Calculated properties

Calculations on Tl2PaI2Cl4 [No. 12] with r2SCAN+rVV10 yield a formation enthalpy of -1.5 eV per atom.